DFT results

When a surface Si atom (bonded to 3 Si, and to O of the adsorbate; 0.4 Å below the adsorbate-free surface's top heavy atom) beside intact adsorbed acetone on p(2×2) asymmetric-dimer reconstruction of clean Si(100) (at a coverage of 0.85/nm²) is calculated with r²SCAN+rVV10, the shortest Si-Si bond distance is 2.34 angstrom, the d_max(Si–Si) is 2.36 angstrom and the interatomic distance of the Si-O bond (substrate to adsorbate) is 1.69 angstrom.